Na2LiSbO4 [P-6m2], -0.5% biaxial strain in the (0001) plane by MACE-MPA-0 (machine-learned potential) => lowest Γ-point phonon frequency excluding acoustic modes (imaginary reported as negative) 96.33 cm⁻¹